r2SCAN predicts that the (101̄0) surface plane of YScN₂ (R3̄m, rhombohedral) (4.8-Å-thick slab) has a mean NN distance of 2.076 angstrom, a geometric slab thickness excluding atomic radii of 4.050 angstrom and a minimum nearest-neighbour distance of 2.000 angstrom.
LDA gives a 2D sheet of ZrSe₂ (P6₃mc, hexagonal) (4-layer slab) (remark: doubtful: the gap is so narrow that the bands may be inverted) a harmonic average of the effective mass of holes over crystal directions of 0.171 m_0.
HISS predicts that a neutral carbon interstitial in Zr₂TiN (Immm, orthorhombic) (periodic cell with 36 atoms) has a density of states within about 0.4 eV of the Fermi energy of 0.371 states/eV per atom.
r2SCAN gives a neutral Al-on-In antisite (next to 4 As) in In3AlAs3Sb (Pm) (32-atom cell, from the pure elements) a formation energy E_f of -0.31 eV.
PET-MAD-S 1.6 (machine-learned potential) predicts that the (100) surface plane of TiAlN (I4̄m2, tetragonal) (4.2-Å-thick slab) has a surface formation energy of 1.21 J/m2.
HSE06 gives Zr substituting for Cu in stannite Cu2CdSiTe4 (I-42m) (1 in 8) a computed largest spacing between adjacent energy levels near the Fermi level of 0.734 eV and a computed E_gap (HOMO-LUMO) of 0.000 eV.
PET-MAD-S 1.6 (machine-learned potential) predicts that InGa₅Sb₃BiAs₂ (Pm, monoclinic) has a polycrystalline shear wave velocity of 2.247 km/s and an elastic-constant Debye temperature T_D of 244.0 K.
HSE06 gives neutral antisite zinc on the cadmium sublattice (site 2 of 4) in Cd₄HgZnTe₆ (Cm, monoclinic) (periodic cell with 36 atoms) a computed largest spacing between adjacent energy levels near the Fermi level of 1.182 eV and a computed E_gap (HOMO-LUMO) of 1.182 eV.
PBEsol predicts that the (100) surface plane of InMnF₃ (C2/m, monoclinic) (21.6-Å-thick slab) (remark: not the ground state) has a surface formation energy of 0.19 J/m2.
HSE06 gives the (112̄0) surface plane of ScAgGa (P6₃/mmc, hexagonal) (6.7-Å-thick slab) (remark: doubtful: it includes the strain energy of another functional's geometry) a surface formation energy of 1.44 J/m2.
LDA predicts that neutral antisite silicon on the ruthenium sublattice (site 1 of 3) in Ta₂Ru₃Si₂ (R3m, rhombohedral) (periodic cell with 28 atoms) (remark: doubtful) has a total magnetization of the cell of 0.000 Bohr magnetons.
PBEsol predicts that the (11-20) surface of SrZrPI (R3m) (6.0 Å film) has a surface formation energy of 0.68 J/m2.